Computed values

Within r²SCAN, Nb₂MgO₅ in Cmcm is found to have an E_f of -2.75 eV atom⁻¹.
The (017) surface of Th₄CrNi₂N₇ in Immm was studied in r2SCAN+rVV10, where its E_vac − EF equals 3.44 eV.
ThB2O5 in Pmn21 was studied in HSE06, where its computed band-gap energy equals 5.95 eV.
Within r²SCAN, Hf₉Si₈N₁₆ in P6₃/mcm is found to have an E_f of -1.41 eV atom⁻¹.
Within derived from the study of a defect (r2SCAN, against HSE06's band edges), and from the study of self-trapping (r2SCAN, with the carrier's self-interaction removed), Ca2Sc2O5 in Pbam is found to have an energy cost of replacing a hole with a proton of -1.29 eV.
BaHfZr5Pb in Cmcm was studied in r²SCAN, where its computed band-gap energy equals 0.00 eV.
Within r²SCAN, La4Mg7Ge6 in C2/m is found to have an E_f of -0.67 eV atom⁻¹.
Within r²SCAN, Al₂FeTe₄ in I4̄ is found to have a density of 4.70 g/cm³, an energy relative to the most stable decomposition products of 39 meV per atom and a cohesive energy of the solid of 3.39 eV atom⁻¹.
The (001) surface of Co6Ir4Zn2Ga7Al in C2/m was studied in PBEsol, where its E_vac − EF equals 5.06 eV.
Within PBEsol, Ti2WNi in Fm-3m is found to have a density of 9.88 g/cm³, an energy relative to the most stable decomposition products of 69 meV per atom and an electronic density of states at the Fermi level N(EF) of 0.46 per eV per atom.
Within r²SCAN, Ho₁₄Si₃As₁₃ in P3̄m1 (element: Si) is found to have a surface energy of the most stable facet and termination of 0.68 J/m², a work function ϕ of the energetically favoured termination of the easiest-to-form crystal face of 4.85 eV and an exposed Si fraction on the most stable surface (top view) of 85 %.
BeSe in P6₃mc was studied in r2SCAN+rVV10, where its modulus of rigidity (G) equals 57 GPa and its E-modulus equals 138 GPa.
Within r²SCAN, RbHf6N7 in P3m1 is found to have a modulus of rigidity (G) of 123 GPa and an E-modulus of 304 GPa.
Sc2Pt11Bi4 in Amm2 was studied in r²SCAN, where its modulus of rigidity (G) equals 36 GPa and its E-modulus equals 95 GPa.
Within the study of a defect in DD-RSH-CAM (with r2SCAN+rVV10's lattice and size correction), the Be_Al defect in AlSiCN in P3m1 is found to have a DD-RSH-CAM acceptor ionisation energy of the defect, measured from the valence band edge of 1.06 eV and a deepest defect level from the nearest band edge (DD-RSH-CAM) of 1.06 eV.
HgCd2ZnSe4 in I-42m was studied in HSE06, where its computed band-gap energy equals 1.18 eV.